DFT results

Calculations on the (010) face of high-temperature lanthanum orthoborate (slab thickness = 10.3 Å) with HSE06 yield a calculated band-gap energy of 5.49 eV. With PET-OMat-S (machine-learned potential), we obtain for Pd4Se3S5 (R3) a compression modulus of 85 GPa. With PBEsol, we obtain for Cd replacing Li in LiMgVO4 (Cmcm) (site fraction 1/4) a cell length a of 5.615 angstrom, a unit-cell parameter b of 8.716 angstrom, a unit cell dimension c of 6.344 angstrom, a doped-site bond distance d_avg, averaged over the 4 nearest neighbours of 2.197 angstrom and a lattice volume change on a per-atom basis of 3.663 %. With PW91, we obtain for C16 Zr2Ni (I4/mcm) a density of electronic states g(E) within roughly 0.4 eV on either side of the Fermi level of 1.172 states/eV per atom.